Within DFT-r2SCAN, TiW₂AlC₂ (P6₃/mmc) is found to have a color coordinate L* of 74, an a* coordinate in CIELAB color space of 2, a b* coordinate in CIELAB colour space of 2 and a C* value in CIELAB color space of 3.

Within DFT-r2SCAN, BaSn4 (Cmcm) is found to have a color coordinate L* of 88, an a* coordinate in CIELAB color space of 0.00, a b* coordinate in CIELAB colour space of 3 and a C* value in CIELAB color space of 3.

ordered La₂AsSe₀.₅S₀.₅ (Imma) was studied in r²SCAN+rVV10, where its color coordinate L* equals 56, its a* coordinate in CIELAB color space equals -10, its b* coordinate in CIELAB colour space equals -6 and its C* value in CIELAB color space equals 11.

Within DFT-r2SCAN, Ca₂Ag₅Zn₄ (Fmmm) is found to have a color coordinate L* of 90, an a* coordinate in CIELAB color space of -2, a b* coordinate in CIELAB colour space of 9 and a C* value in CIELAB color space of 9.